- rutile SnO2 in P42/mnm, nitrogen-on-oxygen substitution paired with a zinc-on-tin substitution (NO–ZnSn), charge +3, atom: Zn with 4 O at 1.85 to 2.13 Å, part of the defect: DFT-r2SCAN ground-state q_Bader(Zn) 1.31 e